- zinc-blende gallium(III) phosphide in F-43m, zinc–vacancy complex (Zn_Ga–V_P), charge +1, spin 1/2, about C3v symmetry, nucleus: P with 4 Ga at 2.36 Å, 5.8 Å from the atom with the most spin, mean of 3 alike: r2SCAN on HSE06 geometries (remark: this charge is never the stable one; the isotropic part lacks core polarization) isotropic ³¹P hyperfine coupling a 15.9 MHz, axial ³¹P hyperfine coupling b (A∥ = a + 2b) 3.31 MHz